Calculated properties

With r2SCAN, we obtain for shortite Na2Ca2(CO3)3 a static k value of 7.0.
With r2SCAN and PBEsol+U, we obtain for YZr4O9 [No. 1] (remark: signs depend on the cell's orientation) a piezoelectric tensor component e11 of 0.35 C m⁻², a piezoelectric tensor component e12 of 1.29 C m⁻², a piezoelectric tensor component e13 of -0.36 C m⁻², a piezoelectric tensor component e14 of -0.30 C m⁻², a piezoelectric tensor component e15 of -0.46 C m⁻² and a piezoelectric tensor component e16 of 0.06 C m⁻².
Calculations on Ba8P4OF2 [No. 139] with r2SCAN+rVV10 (remark: has imaginary modes) yield a frequency of the most unstable phonon mode of -132 cm-1, a maximum phonon frequency of 442 cm-1 and a highest LO phonon frequency at Γ of 327 cm-1.
With r2SCAN, we obtain for ordered ZnGeAs0.5P1.5 [No. 5] (at 300 K) a lattice thermal conductivity along the a axis of 28 W m⁻¹ K⁻¹, a phonon thermal conductivity along b of 26 W m⁻¹ K⁻¹ and a κ_L along c of 30 W m⁻¹ K⁻¹.
Calculations on K2Mg(SeO3)2 [No. 166] (at 300 K) with r2SCAN yield a 50% thermal conductivity accumulation frequency of 76 cm-1 and a 90% thermal conductivity accumulation frequency of 299 cm-1.
With r2SCAN, we obtain for Ca2TiO(PO4)2 [No. 9] a NLO coefficient d_powder of 5.56 pm/V, a maximum SHG coefficient d for parallel pump and harmonic polarizations of 11.5 pm/V and a Miller δ of 0.355 pm/V.
With r2SCAN, we obtain for K3GaO3 [C2/m] a ΔE_hull of 0.0 meV/atom, an E_coh of 3.76 eV per atom and a calculated density of 3.15 g cm⁻³.
With r2SCAN+U, we obtain for Ca2NiF6 [No. 136] a net spin moment of 0.22 μ_B/atom.